Calculated properties

Task: estimate the r²SCAN result for AlRh2Ni intermetallic in #123.
Answer: highest zone-centre vibration of the computed cell 359.6 cm⁻¹

Q: What does MACE-MPA-0 (machine-learned potential) give for the sodium vanadium oxide Na3VO8 in #121?
A: The highest zone-centre vibration of the computed cell is 891.5 cm⁻¹.

Task: estimate the MACE-MPA-0 (machine-learned potential) result for the hafnium tantalum palladium silicide HfTaPdSi2 in #8.
Answer: highest zone-centre vibration of the computed cell 443.3 cm⁻¹ and energy of mixing from Hf2PdSi2 and Ta2PdSi2 in the Immm structure 16.70 meV/atom

Task: estimate the r²SCAN result for Sn3SeTeS in C2 (remark: doubtful: the cells may differ in a second way, such as a distortion that only some of them made, so their differences needn't come from the stated change).
Answer: highest zone-centre vibration of the computed cell 189.4 cm⁻¹

Q: What does r²SCAN give for Zn2GeO4 in #36?
A: The highest zone-centre vibration of the computed cell is 697.3 cm⁻¹.

Task: estimate the LDA result for Ca2SnGeCl8 in #2.
Answer: highest zone-centre vibration of the computed cell 284.0 cm⁻¹

Q: What does r2SCAN+D4 give for ZnMg3SeS3 in #25?
A: The highest zone-centre vibration of the computed cell is 361.1 cm⁻¹.

Q: What does GGA-PBEsol give for Rb2SeCl4IBr in #107?
A: The highest zone-centre vibration of the computed cell is 263.5 cm⁻¹.

Q: What does GGA-PBEsol give for zinc blende MgS?
A: The highest zone-centre vibration of the computed cell is 340.8 cm⁻¹.

Q: What does r²SCAN give for Ba2La2O2Se2S in #12?
A: The highest zone-centre vibration of the computed cell is 524.2 cm⁻¹ and the energy of mixing from Ba2La2O2S3 and Ba2La2O2Se3 in the C2/m structure is -14.93 meV/atom.

Q: What does r²SCAN give for SrAs2O6 in P-31m?
A: The highest zone-centre vibration of the computed cell is 755.7 cm⁻¹.

Task: estimate the PET-OMat-S (machine-learned potential) result for BaAu5 intermetallic in #191.
Answer: highest zone-centre vibration of the computed cell 154.1 cm⁻¹

Q: What does MACE-MPA-0 (machine-learned potential) give for FeBe3 intermetallic in #123 (remark: not the ground state)?
A: The highest zone-centre vibration of the computed cell is 579.0 cm⁻¹.

Q: What does r²SCAN give for Na3AgCl3Br in #221?
A: The highest zone-centre vibration of the computed cell is 210.1 cm⁻¹ and the energy of mixing from Na4Cl3Br and Ag4Cl3Br in the Pm-3m structure is 9.842 meV/atom.

Task: estimate the MACE-MPA-0 (machine-learned potential) result for LaCeTiAlO6 in R3.
Answer: highest zone-centre vibration of the computed cell 700.0 cm⁻¹

Q: What does GGA-PBEsol give for pyrite-type TiO2?
A: The highest zone-centre vibration of the computed cell is 669.9 cm⁻¹.

Q: What does r²SCAN give for RhSn2 intermetallic in #140?
A: The highest zone-centre vibration of the computed cell is 228.3 cm⁻¹.

Q: What does GFN1-xTB (tight binding) give for In2Ga2NAs3 in #8?
A: The highest zone-centre vibration of the computed cell is 430.6 cm⁻¹.

Task: estimate the r²SCAN result for AuCuGa2TeSe3 in #8.
Answer: highest zone-centre vibration of the computed cell 245.6 cm⁻¹ and energy of mixing from AuCuGa2Te4 and AuCuGa2Se4 in the I-42m structure 10.45 meV/atom

Task: estimate the MACE-MPA-0 (machine-learned potential) result for SrNiGe3 in Fmm2.
Answer: highest zone-centre vibration of the computed cell 223.7 cm⁻¹

Q: What does EAM (force field) give for Pd3CoAg2 in P4/mmm?
A: The highest zone-centre vibration of the computed cell is 245.3 cm⁻¹.

Q: What does PET-OMat-S (machine-learned potential) give for Mg5CdTe2SSe3 in #25?
A: The highest zone-centre vibration of the computed cell is 287.9 cm⁻¹.

Q: What does PET-OMat-S (machine-learned potential) give for ZrCo2In intermetallic in #71?
A: The highest zone-centre vibration of the computed cell is 217.7 cm⁻¹.

Q: What does PET-OMat-S (machine-learned potential) give for FeIr5 intermetallic in #65 (+2.4% uniaxial strain along [100])?
A: The highest zone-centre vibration of the computed cell is 208.3 cm⁻¹, the energy relative to the unstrained cell is 8.069 meV/atom and the uniaxial stress, positive in tension is 7.673 GPa.

Task: estimate the r²SCAN result for AlBAs2 in #31.
Answer: highest zone-centre vibration of the computed cell 607.1 cm⁻¹

Task: estimate the HSE06 result for the barium calcium palladium oxide BaCaPdO4 in #10.
Answer: highest zone-centre vibration of the computed cell 527.3 cm⁻¹ and energy of mixing from Ba2PdO4 and Ca2PdO4 in the Cmmm structure -4.990 meV/atom

Task: estimate the HSE06 result for Co2NiSi3P6 in #5.
Answer: highest zone-centre vibration of the computed cell 570.4 cm⁻¹ and energy of mixing from NiSiP2 and CoSiP2 in the P-4m2 structure -19.28 meV/atom

Task: estimate the GGA-PBEsol result for the tungsten gallium sulfide WGaS4 in #12 (remark: doubtful: differences from other cells or methods may come from unequal k-meshes, smearings or other settings).
Answer: highest zone-centre vibration of the computed cell 434.0 cm⁻¹

Q: What does r²SCAN give for tetragonal BaO2 in #139?
A: The highest zone-centre vibration of the computed cell is 912.9 cm⁻¹.

Task: estimate the r²SCAN result for Sr3CaRh6Mg2 intermetallic in #160.
Answer: highest zone-centre vibration of the computed cell 310.5 cm⁻¹ and energy of mixing from Ca2Rh3Mg and Sr2Rh3Mg in the R-3m structure 5.169 meV/atom

Task: estimate the LDA result for RbKAu2C4 in P-4m2.
Answer: highest zone-centre vibration of the computed cell 2034 cm⁻¹ and energy of mixing from KAuC2 and RbAuC2 in the P42/mmc structure -2.551 meV/atom

Q: What does SevenNet-l3i5+D3(BJ) (machine-learned potential) give for ScFBrI in #160?
A: The highest zone-centre vibration of the computed cell is 313.2 cm⁻¹.